DFT results

| Formula | Space group | Case | Theory | Result |
|---|---|---|---|---|
| orthorhombic In4PdSr | Cmcm, #63 | - | r2SCAN | resistivity at 300 K of a square wire 8 nm wide in r2SCAN, with any correction for spin-orbit coupling 28.6 μΩ cm; Drude lifetime of the electrons at 300 K in r2SCAN, with any correction for spin-orbit coupling 9.7 fs; phonon-limited resistivity at 77 K by Ziman's formula in r2SCAN, with any correction for spin-orbit coupling 4.35 μΩ cm; plasma energy in r2SCAN, with any correction for spin-orbit coupling 5.01 eV; rise of the phonon-limited resistivity with temperature at 300 K in r2SCAN, with any correction for spin-orbit coupling 0.342 % per K; ratio of the highest to the lowest resistivity by direction 1.95 |
| orthorhombic Rh2Ti | Cmmm, #65 | spin-orbit: if heavy | r2SCAN | resistivity at 300 K of a square wire 8 nm wide in r2SCAN, with any correction for spin-orbit coupling 21.5 μΩ cm |
| La4N3F | Pm-3m | spin-orbit: if heavy | r2SCAN | resistivity at 300 K of a square wire 8 nm wide in r2SCAN, with any correction for spin-orbit coupling 56.5 μΩ cm |
| tetragonal Li3Mg4Y | P4/mmm, #123 | - | r2SCAN | resistivity at 300 K of a square wire 8 nm wide in r2SCAN, with any correction for spin-orbit coupling 24.3 μΩ cm; Drude lifetime of the electrons at 300 K in r2SCAN, with any correction for spin-orbit coupling 12.3 fs; phonon-limited resistivity at 77 K by Ziman's formula in r2SCAN, with any correction for spin-orbit coupling 2.56 μΩ cm; plasma energy in r2SCAN, with any correction for spin-orbit coupling 4.91 eV; rise of the phonon-limited resistivity with temperature at 300 K in r2SCAN, with any correction for spin-orbit coupling 0.368 % per K; ratio of the highest to the lowest resistivity by direction 1.81 |